DFT results

The Zn_{Ag} defect in tetragonal LaAgMo₂O₈ in I4̄ (1 in every 4 substituted) was studied in HSE06 hybrid DFT (remark: doubtful: the run may have ended in a false, metastable or unconverged electronic or spin state), where its calculated widest gap in the density of states around E_F equals 3.339 eV, its calculated ε(lowest unoccupied) − ε(highest occupied) equals 0.000 eV, its total spin moment m_s of the cell equals 0.500 μB and its maximum local spin moment equals 0.240 μB. The Se_{Br} defect (1-fold site) in tetragonal NbOBr₃ in P4̄2₁m (1 in every 24 substituted) was studied in DFT (PBEsol) (remark: doubtful), where its calculated widest gap in the density of states around E_F equals 1.043 eV. The P_{As} defect (next to 3 Al and 1 In) in triclinic In₂Al₄As₃Sb₃ in P1 (1 in every 6 substituted) was studied in HISS, where its calculated widest gap in the density of states around E_F equals 1.398 eV and its calculated ε(lowest unoccupied) − ε(highest occupied) equals 1.398 eV. Within DFT (PBEsol), the Hf_{Y} defect in orthorhombic CsYZnTe₃ in Cmcm (1 in every 6 substituted) is found to have a calculated widest gap in the density of states around E_F of 1.093 eV and a calculated ε(lowest unoccupied) − ε(highest occupied) of 0.000 eV.